DFT results

orthorhombic SnGe₅(010) surface (space group Imm2), 12.4 Å film, hydrogen-capped / DFT-PBEsol / surface energy γ relative to the bulk crystal and gas-phase H₂: 0.385 J m-2
tetragonal HfSiTe(100) surface (space group P4/nmm), 7.3 Å film / WC (remark: doubtful: it includes the strain energy of another functional's geometry) / surface energy per unit area: 1.55 J m-2
HgGeSe2 (space group Pmn21) / DFT-PBEsol / volume: 23.4 Å³ per atom
monoclinic Bi₄SSeTe₄ (space group C2/m), ultrathin sheet, 2 layers / PBE+D3(BJ) / average nearest-neighbor distance: 3.029 angstrom / distance between the outermost atomic planes: 17.15 angstrom / average interlayer distance d: 9.921 angstrom
monoclinic In₃Ga₂AlP₆ (space group Cm) / DFT-r2SCAN / unit cell dimension a: 13.36 angstrom / b lattice parameter: 4.014 angstrom / lattice constant c: 11.36 angstrom
Ti3MoAl2N2 (space group P3m1), neutral N vacancy (next to 3 Mo and 3 Ti), 32-atom cell, from the pure elements / DFT-PBE / defect formation enthalpy ΔHf: 2.13 eV
zircon LuVO₄, point defect v_V×, 36-atom cell / DFT-r2SCAN / net μ_spin per cell: 5 μ_B / maximum local spin moment: 1.086 μ_B
Ni2GeSi (space group Pmn21), (100) surface, 5.0 Å film / DFT (LDA) / WF: 4.60 eV
monoclinic WMoSi₄(100) surface (space group C2/m), 11.8 Å film / DFT-PBEsol (remark: doubtful: it includes the strain energy of another functional's geometry) / surface energy per unit area: 2.70 J m-2
Al8P7As (space group R3m), neutral Al vacancy (site 5 of 8), 48-atom cell / r2SCAN+D3(BJ) / calculated widest gap in the density of states around EF: 0.862 eV / calculated energy gap between occupied and unoccupied states: 0.000 eV
1T-TiS₂, point defect Nᵢ×, under +1% of biaxial strain in the (0001) plane, 27-atom cell, Ti-rich / PET-MAD-S 1.6 (machine-learned potential) (remark: doubtful: it includes the strain energy of another functional's geometry) / defect formation enthalpy ΔHf: 1.57 eV
ilmenite-type MgGeO3 (space group R-3), (0001) surface, 4.6 Å film / HSE06@PBE / EA: 1.57 eV
wurtzite GaAs(112̄0) surface (space group P6₃mc), 10.0 Å film / GLLB-SC / calculated VBM–CBM gap: 2.08 eV; vs expt.: bulk GaAs (phase not stated): band gap 1.42 eV (298 K, direct, intrinsic)
Ti5Te2Se2 (space group C2/m) / DFT-PBEsol / volume: 18.9 Å³ per atom
MgSnO2 (space group Pm), neutral Mg vacancy (site 1 of 3), 24-atom cell, from the pure elements / SevenNet-l3i5 (machine-learned potential) (remark: doubtful: it includes the strain energy of another functional's geometry) / defect formation enthalpy ΔHf: 3.98 eV
rhombohedral PtNi₃Si₄ (space group R3) / DFT-PBE / D(E) averaged from about 0.4 eV below to about 0.4 eV above EF: 0.381 states/eV per atom
InSb, slab model of the (110) surface, about 9 Å thick / DFT (LDA) / EA: 3.99 eV
wurtzite AlAs (space group P63mc), neutral As vacancy, 36-atom cell / DFT (LDA) (remark: doubtful) / net μ_spin per cell: 0.248 μ_B / maximum local spin moment: 0.013 μ_B
Hf2ZrNbN4 (space group Cmmm) / DFT-r2SCAN / D(E) averaged from about 0.4 eV below to about 0.4 eV above EF: 0.346 states/eV per atom
monoclinic Zn₂SSe(010) surface (space group Cm), 3.9 Å film / DFT-PBEsol / E_vac − E_VBM: 6.15 eV
zincblende CdO(110) surface, 10.9 Å film / r2SCAN+D4 / E_vac − E_VBM: 5.92 eV
SiO₂, slab model of the (100) surface, about 8 Å thick, with S for the outermost O / DFT-r2SCAN / E_vac − E_VBM: 4.64 eV
NiAs-type VP(101̄0) surface, 10.7 Å film / DFT-PBE (remark: doubtful: it includes the strain energy of another functional's geometry) / surface energy per unit area: 1.61 J m-2
orthorhombic TiPtSi (space group Pnma) / DFT-PBE / volume: 15.0 Å³ per atom